DFT results

formula, symmetry, method, formation energy [eV/atom]
KSn2Sb2, R-3m, r2SCAN+rVV10, -0.3
BaThAu₂Sb₂, P-6m2, DFT-PBEsol, -0.9